formula, symmetry, case, method, remark, result
Al/Rh-terminated RhAl(110) with adsorbed Al(CH₂CHCH₂)I₂, -, -, rev-vdW-DF2, "this method missed its lab check; some starts fell apart, so it may be short-lived", "adsorption energy (negative if bound) -3.51 eV; formation energy (against Al(s), CH4(g), HI(g) and H2(g)) -2.05 eV"
amorphous Al₂O₃ with a surface OH density of 7.2 nm⁻², -, "Cl atom (bonded to Hf; accepting an H bond from O; Cl-Hf 2.47 Å; one of 2 alike) of intact adsorbed HfCl4, coverage 0.90 per nm²", HSE06 ΔSCF on r2SCAN+rVV10 geometries, "its lab check passed, but had no case like this; one small patch, and a learned potential made the glass; the surface is metastable, as it has a lower form; a bond of the surface opens", "core-level Cl 2p3/2 binding energy (from the vacuum level of the adsorbate-free surface, calibrated to one measured line) 202.89 eV"
oxygen vacancy (V_O) in the vicinity of the Al₂O₃/Si(001) interface, -, "2.8 Å into the amorphous Al2O3 from interface 1, the upper (001) face of Si against Al2O3, at a site bonded to 3 Al, Fermi level at the VBM of Si, against O2 molecules", r²SCAN, one site in one model; not checked against measurements, formation energy (charge 0) 6.78 eV
gas-phase abstraction CuI + H → Cu + HI, -, -, CCSD(T)//ωB97X-D3(BJ), "the same calculation in ωB97M-V missed its lab check on activation energies; the saddle lies below the separated products; its basis overbinds saddles with such heavy atoms, so the barrier is probably too low", "activation enthalpy at 298 K (from separated reactants, doublet path) -43.7 kJ/mol"
the gas-phase dissociative electron attachment e⁻ + InCl(OtBu) → In(OtBu)⁻ + Cl, -, -, r2SCAN-D4//ωB97X-D3(BJ), not checked against measurements, thermochemical threshold energy at 0 K 1.97 eV
"GaN (wurtzite), Zn content 25% and Zr content 25% of cation sites", -, "stress-free, one quasi-random Ga24Zn12Zr12N48 cell, uniform polarization reversal through the layered hexagonal structure", r2SCAN+rVV10, this method missed its lab check; real films switch at far lower fields, intrinsic coercive field from the path's steepest slope (forward) 17.8 MV/cm; intrinsic coercive field from the path's steepest slope (backward) 18.4 MV/cm
gas-phase dissociative ionization e⁻ + SiMe2(vinyl) → SiMe(vinyl) + CH3⁺ + 2 e⁻, -, -, CCSD(T)//ωB97X-D3(BJ), not checked against measurements, thermochemical threshold energy at 0 K 12.39 eV
alpha-quartz SiO₂, "P3₂21, no. 154", "iron dopant on a silicon site (Fe_Si), net spin 3 μB at charge +1 and 4 μB at charge 0", HSE, -, mass-weighted displacement ΔQ between the charge states (+1/0) 2.24 amu^½ Å; largest displacement of an atom between the charge states (+1/0) 0.20 Å
"InGaZnO₄ (amorphous, low density, 5.53 g/cm³)", -, "O atom (bonded to 3 In and 1 Ga at 1.95 to 2.19 Å), defect-free, quenched sample 3", LAK on r2SCAN geometries, such values missed their lab check; a learned potential made the glass, quadrupole coupling C_Q of ¹⁷O -2.37 MHz
"Si(111), with one H on each top Si atom", -, "etch step (*Si)2Si(OH)2 + H2O(g) → (*Si)Si(OH)3 + *SiH (H2O breaking the Si-Si back bond; once the site has reacted with 1 H2O), 1.15 nm² cell", HSE06-D3(BJ)//r2SCAN+rVV10, not checked against measurements, "adsorption energy before reaction (negative if bound) -0.45 eV; reaction energy (from the separated reactants to the product) -0.57 eV; reaction energy (from the separated reactants to the product, at the best site found) -0.63 eV"
amorphous In-Ga-Zn oxide (In:Ga:Zn = 3:1:1), -, "O atom (bonded to 1 Ga and 2 Zn; 3.68 Å from the defect) at interstitial H (charge -1; as H on metal; nearest metals Ga at 1.7 Å, In at 1.8 Å, Zn at 2.7 Å, In at 3.2 Å and In at 3.3 Å)", LAK on r2SCAN geometries, "such values missed their lab check; a learned potential made the glass; usually not the lowest form at this charge; the sign means little, as η is near 1", quadrupole coupling C_Q of ¹⁷O 4.46 MHz
reaction Ir(CO)(NH₃)(g) → Ir(CO)(g) + NH₃(g), -, -, r2SCAN-D4//ωB97X-D3(BJ), not checked against measurements, bond dissociation energy at 0 K 1.80 eV